Simulation summary

interstitial O near the interface of SiO2 on the polar faces of 4H-SiC, 0.4 Å into the amorphous SiO2 from interface 2, the C face, (000-1), of 4H-SiC against SiO2, bonded to 1 C + 1 Si at charge +1, bonded to 3 Si at charge -2, Fermi level at the VBM of 4H-SiC, against O2 molecules
functional: HSE
remark: one site in one model; not checked against measurements
E^f (q = +1): -0.08 eV
E^f (q = 0): -1.18 eV
E^f (q = -1): 2.57 eV
E^f (q = -2): 5.30 eV

water interstitial (H2O or 2 OH) in amorphous In-Ga-Zn oxide of atomic ratio In:Ga:Zn = 1:4:1, at a site beside a void where it rests at charge 0 as two hydroxyls, with O bonded to Zn at 2.01 Å, Zn at 2.08 Å, In at 2.17 Å, and O bonded to Ga at 1.98 Å, Ga at 1.98 Å, Fermi level at the conduction band minimum, against water vapour
functional: r²SCAN
remark: a learned potential made the glass; not checked against measurements, and a related check on crystals missed; without dispersion; one site in one model
defect formation energy E^f[X^q] for q = 0: -0.49 eV

a W vacancy near the interface of amorphous HfO2 on monolayer WSe2, 3.2 Å into the monolayer WSe2 from interface 1, at a site bonded to 6 Se, Fermi level at the VBM of monolayer WSe2, against bcc W
functional: HISS
remark: one site in one model; the carrier is trapped on other atoms nearby; a hybrid's energy for a metal is a doubtful reference; not checked against measurements
E^f (q = -2): 6.91 eV

CH3CHOH adsorbate on Rh(111) precovered with acetylacetonate (acac) at an areal density of 1.9 nm⁻², 1.57 nm² cell, acac: acetylacetonate
functional: rev-vdW-DF2
remark: this method missed its lab check on clean surfaces
energy of formation from CH4(g), H2O(g) and H2(g): 1.39 eV